Computed values

Task: estimate the r2SCAN result for an O atom (bonded to 2 In, 1 Ga and 1 Zn; 3.43 Å from the defect) at interstitial H (charge -1; as a hydroxyl; nearest metals In at 2.5 Å, In at 2.5 Å, In at 2.8 Å, Zn at 2.8 Å and In at 3.0 Å) in amorphous InGaZnO₄ generated with a cooling rate of 270 K/ps (remark: not checked against measurements; a learned potential made the glass; metals trap two of the electrons, and in HSE06 such forms are almost never as stable as charge +1; without the cell's charged background, about 0.2 eV higher per unit of positive charge; with the core hole its sign may differ).
Answer: initial-state O 1s binding-energy shift (relative to its element's mean in the defect-free film) 0.34 eV and initial-state O 1s binding-energy shift (relative to the same atom without the defect) -0.02 eV

Q: What does r2SCAN give for an O atom (bonded to 1 In, 1 Ga and 1 Zn; 3.30 Å from the defect) at an O vacancy holding one H (charge +1; as H on metal; the missing O was bonded to 3 In; nearest metals In at 2.0 Å, In at 2.3 Å, In at 2.5 Å, Zn at 3.6 Å and In at 3.7 Å) in amorphous phase of In-Ga-Zn-O with 3:1:2 cation stoichiometry (remark: not checked against measurements; a learned potential made the glass; without the cell's charged background, about 0.2 eV higher per unit of positive charge; with the core hole its sign may differ)?
A: The initial-state O 1s binding-energy shift (relative to its element's mean in the defect-free film) is -0.47 eV and the initial-state O 1s binding-energy shift (relative to the same atom without the defect) is -0.13 eV.

Q: What does r2SCAN give for an O atom (bonded to 2 In and 1 Zn; to 2 In and 2 Zn without the defect; 2.41 Å from the defect) at an O vacancy (charge +2; the missing O was bonded to 3 In and 1 Zn; nearest metals In at 2.1 Å, In at 2.2 Å, Zn at 2.3 Å, In at 2.7 Å and Zn at 3.2 Å) in amorphous In-Zn oxide (In:Zn = 2:1) (remark: not checked against measurements; a learned potential made the glass; includes a lasting rearrangement of the glass; without the cell's charged background, about 0.2 eV higher per unit of positive charge; with the core hole its sign may differ)?
A: The initial-state O 1s binding-energy shift (relative to its element's mean in the defect-free film) is 0.05 eV and the initial-state O 1s binding-energy shift (relative to the same atom without the defect) is 0.20 eV.

Task: estimate the r2SCAN result for an O atom (bonded to 3 In and 1 Zn; 2.87 Å from the defect) at an O vacancy holding one H (charge +1; as H on metal; the missing O was bonded to 1 In, 1 Ga and 2 Zn; nearest metals In at 1.9 Å, Zn at 2.0 Å, Zn at 2.1 Å, Ga at 2.2 Å and Ga at 3.6 Å) in amorphous In-Ga-Zn oxide (In:Ga:Zn = 2:1:1) (remark: not checked against measurements; a learned potential made the glass; without the cell's charged background, about 0.2 eV higher per unit of positive charge; with the core hole its sign may differ).
Answer: initial-state O 1s binding-energy shift (relative to its element's mean in the defect-free film) -0.10 eV and initial-state O 1s binding-energy shift (relative to the same atom without the defect) -0.18 eV

Q: What does r2SCAN give for an O atom (neighbours Ga at 1.90 Å (which has 5 O), Ga at 1.99 Å (5 O), In at 2.22 Å (6 O), In at 2.37 Å (6 O)) in amorphous In-Ga-Zn oxide (In:Ga:Zn = 2:3:1) (defect-free, quenched sample 2) (remark: not checked against measurements; a learned potential made the glass)?
A: The initial-state O 1s binding-energy shift (relative to its element's mean in the defect-free film) is 0.64 eV.

Q: What does r2SCAN give for an O atom (bonded to 2 Ga and 1 Zn; 2.81 Å from the defect) at an O vacancy holding one H (charge -1; as H on metal; the missing O was bonded to 2 Ga and 2 Zn; nearest metals Ga at 1.1 Å, Ga at 1.7 Å, Zn at 2.5 Å, Ga at 3.2 Å and Zn at 3.4 Å) in amorphous GaZnO_x (Ga/Zn = 2/1) (remark: not checked against measurements; a learned potential made the glass; metals trap two of the electrons, and in HSE06 such forms are almost never as stable as charge +1; includes a lasting rearrangement of the glass; without the cell's charged background, about 0.2 eV higher per unit of positive charge; with the core hole its sign may differ)?
A: The initial-state O 1s binding-energy shift (relative to its element's mean in the defect-free film) is 0.32 eV and the initial-state O 1s binding-energy shift (relative to the same atom without the defect) is -0.16 eV.

Task: estimate the r2SCAN result for an O atom (bonded to 3 In and 1 Ga; to 2 In and 1 Ga without the defect; 3.63 Å from the defect) at interstitial H (charge -1; as a hydroxyl; nearest metals Ga at 2.4 Å, In at 2.6 Å, In at 2.7 Å, In at 2.8 Å and In at 3.2 Å) in amorphous In-Ga-Zn oxide (In:Ga:Zn = 4:1:1) (remark: not checked against measurements; a learned potential made the glass; metals trap two of the electrons, and in HSE06 such forms are almost never as stable as charge +1; includes a lasting rearrangement of the glass; without the cell's charged background, about 0.2 eV higher per unit of positive charge; with the core hole its sign may differ).
Answer: initial-state O 1s binding-energy shift (relative to its element's mean in the defect-free film) 0.10 eV and initial-state O 1s binding-energy shift (relative to the same atom without the defect) -0.04 eV

Q: What does r2SCAN give for an O atom (bonded to 3 Ga; 3.61 Å from the defect) at interstitial H (charge -1; as a hydroxyl; nearest metals Ga at 2.4 Å, Ga at 2.5 Å, Ga at 2.5 Å, Ga at 2.6 Å and Ga at 2.9 Å) in glassy Ga₂O₃ (remark: not checked against measurements; a learned potential made the glass; metals trap two of the electrons, and in HSE06 such forms are almost never as stable as charge +1; without the cell's charged background, about 0.2 eV higher per unit of positive charge; with the core hole its sign may differ)?
A: The initial-state O 1s binding-energy shift (relative to its element's mean in the defect-free film) is 0.20 eV and the initial-state O 1s binding-energy shift (relative to the same atom without the defect) is -0.02 eV.

Q: What does r2SCAN give for an O atom (bonded to 1 In and 2 Ga; 2.80 Å from the defect) at interstitial H (charge -1; as a hydroxyl; nearest metals Ga at 2.4 Å, In at 2.6 Å, In at 2.6 Å, In at 2.6 Å and In at 2.9 Å) in amorphous phase of In-Ga-Zn-O with 2:2:1 cation stoichiometry (remark: not checked against measurements; a learned potential made the glass; it may ionize in a larger cell; metals trap two of the electrons, and in HSE06 such forms are almost never as stable as charge +1; without the cell's charged background, about 0.2 eV higher per unit of positive charge; with the core hole its sign may differ)?
A: The initial-state O 1s binding-energy shift (relative to its element's mean in the defect-free film) is -0.64 eV and the initial-state O 1s binding-energy shift (relative to the same atom without the defect) is -0.10 eV.

Task: estimate the r2SCAN result for an O atom (bonded to 2 In and 2 Ga; 3.72 Å from the defect) at interstitial H (charge -1; as a hydroxyl; nearest metals Ga at 2.5 Å, In at 2.6 Å, In at 2.8 Å, In at 2.9 Å and In at 3.0 Å) in amorphous In-Ga oxide (In:Ga = 1:1) (remark: not checked against measurements; a learned potential made the glass; metals trap two of the electrons, and in HSE06 such forms are almost never as stable as charge +1; includes a lasting rearrangement of the glass; without the cell's charged background, about 0.2 eV higher per unit of positive charge; with the core hole its sign may differ).
Answer: initial-state O 1s binding-energy shift (relative to its element's mean in the defect-free film) -0.19 eV and initial-state O 1s binding-energy shift (relative to the same atom without the defect) -0.12 eV

Q: What does r2SCAN give for an O atom (bonded to 1 In and 3 Zn; 3.08 Å from the defect) at an O vacancy (charge 0; the missing O was bonded to 4 In; nearest metals In at 1.5 Å, In at 2.1 Å, In at 2.2 Å, In at 2.6 Å and Zn at 3.7 Å) in amorphous phase of In-Ga-Zn-O with 5:1:6 cation stoichiometry (remark: not checked against measurements; a learned potential made the glass; with the core hole its sign may differ)?
A: The initial-state O 1s binding-energy shift (relative to its element's mean in the defect-free film) is 0.60 eV and the initial-state O 1s binding-energy shift (relative to the same atom without the defect) is 0.18 eV.

Q: What does r2SCAN give for an O atom (neighbours Zn at 1.94 Å (which has 4 O), In at 2.09 Å (5 O), In at 2.24 Å (6 O), Zn at 2.27 Å (4 O); 1.68 Å from the defect) at an O vacancy (charge +2; the missing O was bonded to 1 In and 3 Zn; nearest metals Zn at 1.9 Å, In at 2.1 Å, Zn at 2.2 Å, Zn at 3.1 Å and Zn at 3.2 Å) in amorphous InZnO_x (In/Zn = 1/1) (remark: not checked against measurements; a learned potential made the glass; without the cell's charged background, about 0.2 eV higher per unit of positive charge; with the core hole its sign may differ)?
A: The initial-state O 1s binding-energy shift (relative to its element's mean in the defect-free film) is 0.76 eV and the initial-state O 1s binding-energy shift (relative to the same atom without the defect) is 0.76 eV.

Task: estimate the r2SCAN result for an O atom (bonded to 1 In, 1 Ga and 2 Zn; 3.17 Å from the defect) at an O vacancy holding two H (charge 0; as two H on metals; the missing O was bonded to 1 In, 2 Ga and 1 Zn; nearest metals Zn at 1.9 Å, Ga at 2.0 Å, In at 2.2 Å, Ga at 3.0 Å and Ga at 3.2 Å) in amorphous phase of In-Ga-Zn-O with 1:2:1 cation stoichiometry (remark: not checked against measurements; a learned potential made the glass; includes a lasting rearrangement of the glass; with the core hole its sign may differ).
Answer: initial-state O 1s binding-energy shift (relative to its element's mean in the defect-free film) -0.40 eV and initial-state O 1s binding-energy shift (relative to the same atom without the defect) -0.12 eV

Q: What does r2SCAN give for an O atom (bonded to 2 In and 2 Zn; 3.00 Å from the defect) at an O vacancy (charge +2; the missing O was bonded to 1 In, 1 Ga and 2 Zn; nearest metals Zn at 2.1 Å, Zn at 2.1 Å, In at 2.4 Å, Ga at 2.6 Å and In at 3.0 Å) in amorphous phase of In-Ga-Zn-O with 2:1:3 cation stoichiometry (remark: not checked against measurements; a learned potential made the glass; without the cell's charged background, about 0.2 eV higher per unit of positive charge; with the core hole its sign may differ)?
A: The initial-state O 1s binding-energy shift (relative to its element's mean in the defect-free film) is -0.02 eV and the initial-state O 1s binding-energy shift (relative to the same atom without the defect) is 0.30 eV.

Q: What does r2SCAN give for an O atom (bonded to 4 Zn; 3.81 Å from the defect) at interstitial H (charge -1; as a hydroxyl; nearest metals Zn at 2.4 Å, Zn at 2.5 Å, Zn at 2.6 Å, Ga at 2.6 Å and Zn at 3.0 Å) in amorphous In-Ga-Zn oxide (In:Ga:Zn = 1:3:6) (remark: not checked against measurements; a learned potential made the glass; metals trap two of the electrons, and in HSE06 such forms are almost never as stable as charge +1; includes a lasting rearrangement of the glass; without the cell's charged background, about 0.2 eV higher per unit of positive charge; with the core hole its sign may differ)?
A: The initial-state O 1s binding-energy shift (relative to its element's mean in the defect-free film) is -0.22 eV and the initial-state O 1s binding-energy shift (relative to the same atom without the defect) is -0.33 eV.

Task: estimate the r2SCAN result for an O atom (bonded to 1 In and 2 Ga; 3.24 Å from the defect) at interstitial H (charge -1; as H on metal; nearest metals Zn at 1.8 Å, In at 1.9 Å, Zn at 3.0 Å, Zn at 3.1 Å and In at 3.2 Å) in amorphous phase of In-Ga-Zn-O with 4:2:3 cation stoichiometry (remark: not checked against measurements; a learned potential made the glass; usually not the lowest form at this charge; without the cell's charged background, about 0.2 eV higher per unit of positive charge; with the core hole its sign may differ).
Answer: initial-state O 1s binding-energy shift (relative to its element's mean in the defect-free film) -0.23 eV and initial-state O 1s binding-energy shift (relative to the same atom without the defect) -0.04 eV